First-principles data

Crystal  Space group  Case  Functional  Remark  Result
TaNbS4  I41md  -  PET-OMAD-S (machine-learned potential)  -  highest Γ-point phonon frequency of the simulation cell 441.7 1/cm
Ag2Hg6BiSbO12  R-3  -  DFT (PBEsol)  -  bulk elastic modulus 54 GPa
Pt₄Cu(110) surface  I4/m, No. 87  8.6 Å thick film  r2SCAN meta-GGA  -  theoretical E_gap 0.00 eV
ordered Cd₀.₄Zn₀.₆O  Imm2, No. 44  lanthanum dopant on a cadmium site, site fraction 1/6  r2SCAN meta-GGA  doubtful  ΔE_sub -4.52 eV
Rb₂LiGaF₆  R-3m, No. 166  -  HSE06 hybrid DFT  -  theoretical largest spacing between adjacent energy levels near the Fermi level 8.745 eV; theoretical occupied-unoccupied gap 8.745 eV
Pd₄AsN₇  R3, No. 146  -  r2SCAN meta-GGA  -  formation energy referenced to the Pa-3 phases of PdN₂ and PdAs₂ 120.7 meV/atom
hcp titanium  -  substitutional arsenic dopant, site fraction 1/36  DFT (PBEsol)  -  DOS within ~0.4 eV of E_F 1.257 states/eV per atom
YTi₂Rh₂(100) surface  I4/mmm, No. 139  6.3 Å thick film  r2SCAN+SOC  -  DOS within ~0.2 eV of E_F 1.081 states/eV per atom